Compound  Symmetry  System  Theory  Remark  Result
Cu2SiS3  Fdd2  (010) surface, 11.0 Å film  SG4  -  ionisation energy 5.11 eV
Pd6InSb  I4/mmm, tetragonal  -  r2SCAN+SOC  -  D(E) averaged from about 0.4 eV below to about 0.4 eV above EF 0.467 states/eV per atom
α-Li2IrO3  -  -  PBEsol  -  Debye temperature ΘD from the average sound velocity 444.3 K
TiV2MoO10  P4, tetragonal  neutral Cu in an interstitial position, pure-element reservoirs, 28-atom supercell  r2SCAN+rVV10  doubtful: it includes the strain energy of another functional's geometry  defect formation enthalpy ΔHf 0.41 eV
SrHfCu4Al2  P-6m2  -  r2SCAN  -  D(E) averaged from about 0.4 eV below to about 0.4 eV above EF 0.438 states/eV per atom
Nb4ZnSnC2  P-6m2, hexagonal  -  PET-MAD-S 1.6 (machine-learned potential)  -  bulk modulus B 144 GPa
VIn2AlO6  R3, rhombohedral  neutral In monovacancy (site 2 of 2), periodic cell with 40 atoms  HSE06  -  average outward displacement of the defect's nearest neighbors 0.137 Å; greatest distance moved by any host atom 0.233 Å
Lu6PS4  Cmcm, orthorhombic  -  r2SCAN+rVV10  -  D(E) averaged from about 0.4 eV below to about 0.4 eV above EF 0.470 states/eV per atom